Calculations on Ca2CdZnSe4 (Pmm2) with HSE yield a formation enthalpy of -1.3 eV atom⁻¹.